DFT results

At the r2SCAN with HSE06 band edges level, a H interstitial (H_i) in Ag2SiO3 (P2_12_12_1, No. 19) shows a (+/0) thermodynamic transition level above the valence band edge of 1.93 eV and a (+/0) thermodynamic transition level below the conduction band edge of 0.09 eV.
According to hybrid DFT (HSE06), the (10-14) surface of rhodochrosite (MnCO3) (R-3c) (ending in O over MnCO, from the bulk band edges) has an IP of 7.10 eV.
At the DFT (r2SCAN) level, H migration by the interstitial mechanism in ZnTe (zinc-blende, charge -1) (remark: this method missed its lab check) shows a 3D migration barrier of 1.05 eV.
According to hybrid DFT (HSE06), Sb on Sn's site next to a vacancy of O in rutile SnO2 (P42/mnm) has an E_bind for Sb_Sn^• + V_O^•• → (Sb_Sn–V_O)^••• (energy cost of separating the pair) of -1.02 eV and an E_bind for Sb_Sn^• + V_O^× → (Sb_Sn–V_O)^• (energy cost of separating the pair) of 0.64 eV.